* monoclinic Al5As6In (space group No. 8): DFT-PBEsol calculated direct gap E_g,dir 1.453 eV
* HfO2 (space group P42/nmc), -1.5% uniaxial strain along [001]: DFT-PBEsol unit-cell parameter a 3.558 Å, cell parameter along the c axis 5.054 Å, density 10.92 g/cm^3, mean nearest-neighbor separation 2.064 Å, minimum distance from Hf to its nearest neighbors 2.064 Å, maximum first-shell Hf–neighbour separation r_max 2.064 Å [experiment: unstrained HfO2 (phase not stated): density 10.108 g/cm³ (X-ray diffraction)]